a-InGaZnO$_{4}$ (cooling rate 3 K/ps), O atom (bonded to 1 Ga and 2 Zn at 1.83 to 1.98 Å), pristine, quenched model 8
functional: r²SCAN with semicore states
remark: such values missed their lab check; a learned potential made the glass
¹⁷O quadrupolar coupling constant C_Q: 5.70 MHz